First-principles data

1. cubic SrN$_2$O$_6$(100)/cubic Ge(100) interface: r2SCAN+rVV10 with HSE06 band edges valence offset (film less substrate) -5.03 eV, conduction offset (film less substrate) 0.0840 eV
2. orthorhombic AlO$_2$H(100)/cubic InP(100) interface, fit 2: r2SCAN+rVV10 with HSE06 band edges valence offset (film less substrate) -3.42 eV, conduction offset (film less substrate) 3.05 eV